Computed values

| formula | symmetry | case | theory | remark | result |
|---|---|---|---|---|---|
| AgBO2 | C2/m | Si substituting for B, 1/8 substitution | BEEF-vdW | - | energy of substitution 0.8 eV |
| Ca2MnI6 | - | neutral I vacancy in a sheet, 36-atom cell | HSE06 | - | ionisation energy 2.9 eV |
| rhombohedral Ge4Sb2Te7 | - | - | HISS | - | computed maximum bandgap in the neighbourhood of the Fermi energy 0.644 eV; computed ε(lowest unoccupied) − ε(highest occupied) 0.644 eV |
| (010) BaSn5Te6 surface | C2/m | 20.4-Å-thick slab | PBEsol | - | surface formation energy 0.4 J m⁻² |
| PbCdSn2S4 | Pm | sheet, 2 layers | r2SCAN+rVV10 | - | nearest-neighbor distance averaged over all atoms 2.677 Å; vertical height h between the lowest and highest atoms 19.46 Å; average interlayer spacing 11.20 Å |
| Hf3NiGe2 | Pnma | - | PBEsol+DMFT | - | computed Eg 0.0 eV |
| (100) Cs2SnCl4Br2 surface | I4/mmm | 7.5-Å-thick slab | HSE06 | - | computed minimum direct energy gap 3.786 eV |
| TiSnPt2Se8 | P-1 | Cl substituting for Se (site 4 of 4), 1/16 substitution | HSE06 | doubtful: it includes the strain energy of another functional's geometry | energy of substitution -1.0 eV |
| Mg8Zn2S8TeSe | Cm | - | PBEsol | - | computed Eg 1.5 eV |
| Ag3CuIn8 | P422 | neutral Ag self-interstitial, calculated in a cell of 24 atoms | r2SCAN | - | largest atomic shift in the host crystal 0.859 Å |
| Cs2RbKCd4Sb4 | C2/m | - | PBEsol | - | theoretical density 4.947 g/cm³; nearest-neighbor distance averaged over all atoms 3.148 Å; unit-cell edge length a 23.71 Å; unit cell dimension b 4.821 Å; c 8.323 Å; conventional unit cell angle β 110.5 degrees |
| (10-11) Ir4Rh surface | R-3m | 4.7-Å-thick slab | vdW-DF-C09 | doubtful: it includes the strain energy of another functional's geometry | surface formation energy 3.8 J m⁻² |
| Sr2Zn3InGe4 | P-4m2 | Si substituting for Ge (site 3 of 3), dopant: Si, 25% | rSCAN | - | D(E) averaged from about 0.4 eV below to about 0.4 eV above EF 0.207 states/eV per atom |
| SrMgAl4 | P6/mmm | - | r2SCAN+SOC | - | D(E) averaged from about 0.2 eV below to about 0.2 eV above EF 0.473 states/eV per atom |
| InSbTe2 | R3m | - | WC | doubtful: it includes the strain energy of another functional's geometry | formation energy per atom -0.1 eV per atom |
| InAlS2 | C2/m | (110) surface, 10.1 Å film | PBEsol | - | surface formation energy 0.6 J m⁻² |
| Pt2Al | Pnma | - | PBEsol | - | D(E) averaged from about 0.4 eV below to about 0.4 eV above EF 0.369 states/eV per atom |
| LaCoC | P4_2/mmc | Gd substituting for La, 1/8 substitution | r2SCAN | doubtful: the cells may be in different spin or electronic states, so their differences needn't come from the stated change | energy of substitution -0.6 eV |
| TiSn2S2Se4 | C2/m | - | r2SCAN+D3(BJ) | - | unit-cell edge length a 13.65 Å; unit cell dimension b 3.680 Å; c 8.932 Å; theoretical density 5.114 g/cm³; nearest-neighbor distance averaged over all atoms 2.579 Å; conventional unit cell angle β 105.6 degrees |
| TiTa2W2Mo4 | C2/m | - | EAM (force field) | - | Hill shear modulus 104.5 GPa; Hill Young's modulus EH 272.8 GPa; ν_VRH 0.305; polycrystalline longitudinal elastic wave velocity vl 5.332 km s⁻¹; speed of sound (shear waves, polycrystal) 2.823 km s⁻¹; θD^el 370.2 K |
| Zr2Fe3Ni | R-3m | - | PBEsol | not the ground state | unit-cell edge length a 4.793 Å; c 12.22 Å |
| TiCr2 | Fd-3m | Sb substituting for Ti, dopant: Sb, 25% | r2SCAN | - | unit-cell edge length a 6.847 Å; average bond length at the dopant site (16 nearest neighbors) 2.880 Å; atomic volume change ΔΩ/Ω0 1.038 % |
| Mg2CdZnTe4 | Cm | neutral Mg-on-Cd antisite, 32-atom cell, from the pure elements | r2SCAN | - | ΔEf -1.0 eV |
| Nb2Mo3WCr2N4 | I4mm | - | SCAN+rVV10 | doubtful: it includes the strain energy of another functional's geometry | excess enthalpy over a mechanical mixture of P4mm NbMo2CrN2 and P4mm NbW2CrN2 -3.919 meV/atom |